Simulation summary

1. MnTiO4 (Cccm, orthorhombic): MS1 largest spin moment on one atom 2.696 μB
2. Y6AsP4Bi (C2/m, monoclinic): PET-OMAD-S (machine-learned potential) transverse speed of sound in a polycrystal 2.986 km/s, elastic Debye temperature 344.0 K
3. Zn2MoHf2 (Cmmm, orthorhombic), (100) facet, 7.3 Å thin film: DFT (r2SCAN) (remark: doubtful) density of states within about 0.2 eV of the Fermi level 1.012 states/eV per atom
4. Ga2In4P5As (Cm, monoclinic), S dopant on a P site (site 2 of 5), 1-in-15 replacement: DFT-PBEsol (remark: doubtful) substitution energy 0.1 eV